Calculated properties

Q: What does rev-vdW-DF2//r2SCAN+rVV10 give for the reaction Ru(chd)(CO)3 → Ru(chd)(CO)2* + CO* (Ru(chd)(CO)3 = tricarbonyl(1,3-cyclohexadiene)ruthenium) at a full inhibitor layer of aniline (bound by aniline → C6H6N* + ½ H2; 4.5 per nm²), less one molecule per cell, on pristine (100) surface of TiN (1.78 nm² surface unit cell) (remark: not checked against measurements)?
A: The ΔE, separated reactants → adsorbed products is 0.41 eV.